Calculations on Rb2TlInSe4 in I-4 with r2SCAN+rVV10 yield a centroid of the occupied In 5s PDOS (E_VBM = 0) of -5.88 eV, a n(In 5p) per atom summed over filled states of 1.6, a n(Se 4p) per atom summed over filled states of 4.7 and a centroid of the occupied Se 4p PDOS (E_VBM = 0) of -1.65 eV.

With r2SCAN+rVV10, we obtain for Fr5CuBi2 in R-3m a n(Cu 3d) per atom summed over filled states of 9.8, a centroid of the occupied Cu 3d PDOS (E_VBM = 0) of -1.91 eV, a n(Bi 6s) per atom summed over filled states of 1.8, a centroid of the occupied Bi 6s PDOS (E_VBM = 0) of -9.69 eV, a n(Bi 6p) per atom summed over filled states of 4.6 and a centroid of the occupied Bi 6p PDOS (E_VBM = 0) of -0.92 eV.

Calculations on NaMg2MnBr8 in P2/m with r2SCAN+U+rVV10 yield an E_above_hull of 85 meV per atom and a density of 3.97 g/cm^3.

Calculations on Sc6SnP2S3 in C2/m with r2SCAN yield a plasma frequency of 3.49 eV, a vF,rms of 5.19 ×10⁵ m/s, a λ × ρ0 of 22.6 ×10⁻¹⁶ Ω m², a lowest plasma frequency ωp of 3.00 eV, an ωp,max of 3.87 eV and a ρ0λ along the best axis of 20.5 ×10⁻¹⁶ Ω m².